At the r2SCAN level, Ga2In2P3As [Cc] shows an energy relative to the Cmm2 ordering of 6.748 meV atom⁻¹.
At the HSE06 level, rhombohedral Cu3VSe2Te2 [R3m] shows an energy relative to the Cmm2 ordering of 4.101 meV atom⁻¹.
According to MACE-MPA-0 (machine-learned potential), V2MoO8 [P1] (P1 order) (remark: doubtful: a label or description may not fit the structure that was computed) has an energy relative to the Cmm2 ordering of 3.912 meV atom⁻¹.
At the PBEsol level, In2Ga2PAs3 [Cmm2] (P1 order with 67% unlike pairs) shows an energy relative to the Cmm2 ordering of -0.001 meV atom⁻¹.
According to LDA, monoclinic In3AlP2Sb2 [C2] (remark: doubtful: it includes the strain energy of another functional's geometry) has an energy relative to the Cmm2 ordering of 5.292 meV atom⁻¹.
According to TM, tetragonal InGa3P2Sb2 [I-4m2] (remark: doubtful: it includes the strain energy of another functional's geometry) has an energy relative to the Cmm2 ordering of 13.51 meV atom⁻¹.